Calculated properties

compound	symmetry	case	method	remark	result
glassy GeSe2	-	reaction Se-Se + H2 → Se-H + H-Se of one molecule with one Se-Se bond, at one typical 2.35 Å bond, attacked Se bonded to 1 Se and 1 Ge, leaving Se bonded to 1 Se and 1 Ge at 94° to the bond	rev-vdW-DF2 on r2SCAN+rVV10 geometries	barely checked against measurements; a learned potential made the glass; other bonds change too; probably about 0.2 eV too low, to judge by coupled cluster on molecules	transition-state energy (relative to the free gas and the empty glass) 1.29 eV; activation barrier (from the molecule's lowest state beside the bond) 1.42 eV
Al2SbAs	P-4m2	Sn on As's site, an ordered alloy	r2SCAN+rVV10	the spin is unsure	unpaired electrons (charge 0) 1; unpaired electrons (charge -1) 0.0; local moment on the Sn atom (charge 0, in its PAW sphere) 0.17 μB
the aqueous oxidation of the Si-Si bond of SiH-Si at a corner of a ten-atom cage cut from silicon and capped with H, as on a (111) face (a cluster model of silicon) by H2SO5	-	3 further explicit waters, etchant at 1 mol/L, its parts already together, one-step oxidation	ωB97M-V/SMD//B3LYP-D4	this method missed its lab check	Gibbs energy of the reactant complex relative to the separated reactants (25 °C) 27.3 kJ/mol; Gibbs energy of the transition state relative to the separated reactants (2 Si-O bonds form, Si-Si breaks, O-O breaks and 2 H transfers, 25 °C) 141.9 kJ/mol; Gibbs energy of the product complex relative to the separated reactants (25 °C) -443.6 kJ/mol
WSi2 (tungsten disilicide)	#139	interstitial Ga (Ga_i) diffusion	RPBE on r2SCAN geometries	not checked against measurements; may not be converged with the cell's size; a lower, disordered structure isn't counted	solution energy at the highest saddle (against bulk Ga) 6.73 eV